Simulation summary

HSE06+D3(BJ) predicts that 3R-MoSSe (pressurized to 6 GPa) has a volume of 16.4 Å³/atom.
mBJ gives tetragonal BeHgGeSe4 (I-4) a directional harmonic mean hole mass ⟨1/mh*⟩⁻¹ of 0.383 m0.
DFT-PBEsol predicts that triclinic Na2LiInBrCl5 (P1) has a transverse sound velocity vt of the polycrystalline aggregate of 1.704 km s⁻¹ and a Debye characteristic temperature from elastic data of 191.1 K.
DFT-r2SCAN gives rhombohedral Cd2Zn3Se3Te2 (R3m) a CBM effective mass of 0.10 m0.
DFT-PBEsol gives monoclinic WNi2Pt2 (C2/m) an electronic density of states near the Fermi level (within about 0.4 eV) of 0.873 states/eV per atom, a GH of 114.3 GPa, an aggregate Young's modulus Y (VRH) of 302.5 GPa, a maximum zone-centre vibrational frequency of the computational cell of 224.5 1/cm, an E_mix (ref. WNi4 and WPt4, both I4/m) of -37.14 meV/atom and a Poisson's ratio from the Hill-averaged bulk and shear moduli of 0.324.
TM predicts that CsCl-type RuSi (Pm-3m) has an electronic density of states near the Fermi level (within about 0.2 eV) of 0.114 states/eV per atom.
WC gives triclinic Al5Ga3O12 (P1) (remark: doubtful: it includes the strain energy of another functional's geometry) an E_mix (ref. Ga2O3 and Al2O3, both Pbcn) of -0.521 meV/atom.
DSH predicts that rhombohedral BaPtH2 (R-3m) has a computed min. direct gap of 2.467 eV.